Formula & Space group & System & Method & Calculated minimum direct band gap [eV] & experiment \\
\hline
α-quartz GeO2 & P3221 & - & HSE06@PBE & 5.352 & band gap 6.6 eV (hexagonal, quartz type) \\
rock-salt scandium(III) nitride & Fm$\bar{3}$m, No. 225 & - & HSE03 & 1.829 & smallest direct gap 2.1 eV (rock-salt) \\
zinc-blende SiGe & F-43m & (110) surface, 3.9 Å film, hydrogen-capped & HSE & 2.916 & - \\
Sb$_2$Se$_3$ (diantimony triselenide) & Pnma, No. 62 & 2D slab, 2-layer slab & HSE06@PBE & 1.341 & bulk Sb2Se3 (orthorhombic, Pnma): smallest direct gap 1.17 eV (298 K) \\